DFT results

B3LYP-D4/C-PCM gives the second transition state in the aqueous cleavage of the Si-O bond of Si(OSiH3)2(O⁻)-OSiH3 (a cluster model of SiO2 in an alkali) by HF (3 further explicit waters, etchant at 1 mol/L, associative path; at this point: Si-O breaks) a Si(central)–O(leaving) bond length of 2.441 Å and a magnitude of the imaginary wavenumber of 135 cm-1.

B3LYP-D4/C-PCM predicts that the fifth transition state in the aqueous cleavage of the Si-O bond of Si(NH2)3-OSiH3 (a cluster model of silicon oxynitride) by H2PO4⁻ (3 further explicit waters, etchant at 1 mol/L, associative path; at this point: H transfer) has a Si(central)–O(leaving) bond length of 1.744 Å and a magnitude of the imaginary wavenumber of 50 cm-1.

B3LYP-D4/C-PCM predicts that the first transition state in the aqueous cleavage of the Si-O bond of SiH2(SiH3)-OH (a cluster model of silicon) by acid hydrolysis with H3O⁺ (3 further explicit waters, etchant at 1 mol/L, associative path; at this point: Si-O forms and H transfer) has a Si(central)–O(leaving) bond length of 1.735 Å, a magnitude of the imaginary wavenumber of 507 cm-1, a forming Si–O bond distance of 2.635 Å and an angle between the forming bond and the leaving-group bond of 176 degrees.

B3LYP-D4/C-PCM gives the first intermediate in H3PO4-induced Si–O bond rupture in water for a Si(OH)2F–OSiH3 cluster representing SiO2 (no further explicit waters, etchant at 1 mol/L, associative path; at this point: adduct) a Si(central)–O(leaving) bond length of 1.642 Å.

B3LYP-D4/C-PCM predicts that the third transition state in the aqueous cleavage of the Si-O bond of SiF3-OSn(OH)3 (a cluster model of a silicate of Sn) by F⁻ (3 further explicit waters, etchant at 1 mol/L, associative path; at this point: Si-O forms) has a Si(central)–O(leaving) bond length of 1.711 Å, a magnitude of the imaginary wavenumber of 89 cm-1, a forming Si–O bond distance of 2.995 Å and an angle between the forming bond and the leaving-group bond of 73 degrees.

B3LYP-D4/C-PCM gives the second transition state in the aqueous cleavage of the Si-O bond of Si(NH2)(OH)2-OSiH3 (a cluster model of silicon oxynitride) by HF with HCl (3 further explicit waters, etchant at 1 mol/L, its parts already together, associative path; at this point: H transfer) a Si(central)–O(leaving) bond length of 1.825 Å and a magnitude of the imaginary wavenumber of 557 cm-1.

B3LYP-D4/C-PCM predicts that the first transition state in the aqueous cleavage of the Si-O bond of Si(NH2)2(OH)-OSiH3 (a cluster model of silicon oxynitride) by HF2⁻ with NH4⁺ (3 further explicit waters, etchant at 1 mol/L, its parts already together, associative path; at this point: Si-F forms) has a Si(central)–O(leaving) bond length of 1.638 Å, a magnitude of the imaginary wavenumber of 119 cm-1, a forming Si–F bond distance of 2.449 Å and an angle between the forming bond and the leaving-group bond of 178 degrees.

B3LYP-D4/C-PCM predicts that the second transition state in the aqueous cleavage of the Si-O bond of Si(OH)3-OB(OH)3⁻ (a cluster model of borosilicate glass) by H2PO4⁻ (3 further explicit waters, etchant at 1 mol/L, associative path; at this point: Si-O breaks) (remark: continuum solvation is poor at so high a charge) has a Si(central)–O(leaving) bond length of 2.286 Å and a magnitude of the imaginary wavenumber of 110 cm-1.

B3LYP-D4/C-PCM predicts that the second transition state in the aqueous cleavage of the Si-O bond of Si(OH)3-OH by water (helped by F⁻) (3 further explicit waters, etchant at 1 mol/L, associative path; at this point: 2 H transfers) has a Si(central)–O(leaving) bond length of 1.810 Å and a magnitude of the imaginary wavenumber of 560 cm-1.

B3LYP-D4/C-PCM gives the second intermediate in the aqueous cleavage of the Si-O bond of Si(OH)3-OH by H3PO4 (6 further explicit waters, etchant at 1 mol/L, associative path; at this point: adduct) a Si(central)–O(leaving) bond length of 1.908 Å.

B3LYP-D4/C-PCM predicts that the second transition state in the aqueous cleavage of the Si-O bond of Si(OSiH3)3-OH (a cluster model of SiO2) by water (helped by NH4⁺) (3 further explicit waters, etchant at 1 mol/L, associative path; at this point: Si-O breaks and H transfer) has a Si(central)–O(leaving) bond length of 1.869 Å and a magnitude of the imaginary wavenumber of 365 cm-1.

B3LYP-D4/C-PCM predicts that the fourth transition state in the aqueous cleavage of the Si-O bond of SiF3-OAl(OH)3⁻ (a cluster model of a silicate of Al) by HF2⁻ (3 further explicit waters, etchant at 1 mol/L, associative path; at this point: Si-O breaks) (remark: continuum solvation is poor at so high a charge) has a Si(central)–O(leaving) bond length of 2.850 Å and a magnitude of the imaginary wavenumber of 82 cm-1.